Calculated properties

Co₂ScSi₂ (100) (I4/mmm, No. 139), d_slab = 7.5 Å / DFT-PBE / electronic density of states near the Fermi level (within about 0.2 eV) 0.681 states/eV per atom
alpha-quartz GeO2 (P3221), Bi substituting for Ge, 16.7% Bi / DFT-PBEsol / total magnetic moment per cell 1 μ_B / max. atomic spin moment ms 0.254 μ_B
In₂Ag₉Au (P4/mmm, No. 123), Auᵢ⁰ defect, 24-atom simulation cell / revPBE+D3(BJ) / electronic density of states near the Fermi level (within about 0.4 eV) 0.268 states/eV per atom
Al₂Fe₃Si₃ (010) (P-1, No. 2), d_slab = 11.8 Å / DFT (LDA) / workfunction 4.86 eV